DFT results

Q: What does r2SCAN give for Tc$_{5}$Si$_{3}$ (#140)?
A: The average atomic basin volume of technetium from Bader analysis is 14.6 Å^3 and the average atomic basin volume of silicon from Bader analysis is 11.1 Å^3.